{"compound": "BaCaSc6Au8Ge8", "space_group": "P3", "method": "DFT-r2SCAN", "total magnetic moment per atom [μB per atom]": 0.00}
{"compound": "TiSi2O6", "space_group": "C2", "method": "DFT-HSE06", "mean atomic volume [Å^3/atom]": 14.9}
{"compound": "Zr4SnB2N2", "space_group": "P-6m2", "system": "(10-11) surface", "method": "DFT-r2SCAN", "surface energy γ [J m-2]": 1.82}
{"compound": "Er8Os5Cu3", "space_group": "Pmm2", "method": "DFT-r2SCAN", "mean atomic volume [Å^3/atom]": 21.9}
{"compound": "Ta4S", "space_group": "P4/nmm", "method": "r²SCAN+D4", "ρ_calc [g cm⁻³]": 14.30, "energy relative to competing phases [meV atom⁻¹]": 31, "DOS(EF) [per eV per atom]": 0.63}
{"compound": "Hf2NiRuSb2", "space_group": "I-42d", "system": "(213) slab, NSP calculation", "method": "DFT-r2SCAN", "remark": "may be polar", "surface energy γ [J m-2]": 1.96}
{"compound": "Ba3AuO4", "space_group": "Pmma", "system": "(001) surface", "method": "DFT-r2SCAN", "surface energy γ [J m-2]": 0.61}
{"compound": "Ti4WC4N", "space_group": "P63/mmc", "method": "DFT-r2SCAN", "mean atomic volume [Å^3/atom]": 10.0}
{"compound": "RbKAl2Ta2O6F6", "space_group": "Cm", "method": "DFT-r2SCAN", "mean atomic volume [Å^3/atom]": 14.4}
{"compound": "Ga8Ti7OsO28", "space_group": "P1", "method": "DFT-HSE06", "total magnetic moment per atom [μB per atom]": 0.00}
{"compound": "ThSi3N", "space_group": "P-3m1", "method": "DFT-r2SCAN", "formation energy per atom [eV/atom]": -0.77}
{"compound": "In9B28N37", "space_group": "P3", "method": "DFT-HSE06", "calculated Eg (direct) [eV]": 0.66, "calculated Eg^SOC [eV]": 0.66}